{"compound": "Br2 F1 Y1", "system": "2D sheet", "method": "GGA-PBEsol", "electron affinity χ [eV]": 3.72}
{"compound": "Co4 Fe1 Pd2 Pt3", "space_group": "Pmm2, no. 25", "method": "PBEsol+DMFT", "largest local d moment surviving at long times in the paramagnet [μ_B]": 2.698, "largest instantaneous d-shell magnetic moment [μ_B]": 2.886}
{"compound": "Y2ScGaN4", "space_group": "C2/m", "method": "MACE-MPA-0+D3(BJ) (machine-learned potential)", "polycrystalline shear modulus in the Voigt-Reuss-Hill approximation [GPa]": 81.59, "aggregate Young's modulus Y (VRH) [GPa]": 210.8, "νH": 0.292, "aggregate compressional wave velocity VP [km s⁻¹]": 6.901, "transverse acoustic velocity vT in polycrystalline form [km s⁻¹]": 3.742, "Debye temperature from elastic constants [K]": 536.9}
{"compound": "D022 niobium trialuminide", "system": "Co substitutional on Al (Co(Al)) (site 2 of 2), 1/27 substitution", "method": "r²SCAN", "D(E) averaged from about 0.4 eV below to about 0.4 eV above EF [states/eV per atom]": 0.261, "spin polarization near EF [%]": -8.24, "maximum local spin moment [μ_B]": 1.769}
{"compound": "Ag1 Cu1 Pd3 Sr1", "space_group": "P63/mmc, no. 194", "method": "GGA-PBEsol", "volume per atom [Å^3/atom]": 18.1}
{"compound": "SrIrO4", "space_group": "C2/c", "method": "r²SCAN", "volume per atom [Å^3/atom]": 14.9}
{"compound": "Au2 Pd1 Sn2(0 0 1) slab", "space_group": "C2/c, no. 15", "system": "9.8 Å thick", "method": "r²SCAN", "mean nearest-neighbor separation [angstrom]": 2.755, "slab thickness d between the centres of the outermost atoms [angstrom]": 8.307, "shortest interatomic distance [angstrom]": 2.669}
{"compound": "HfGaS", "space_group": "P4/nmm", "system": "neutral Ga vacancy, 24-atom cell", "method": "GGA-PBEsol", "D(E) averaged from about 0.4 eV below to about 0.4 eV above EF [states/eV per atom]": 0.353}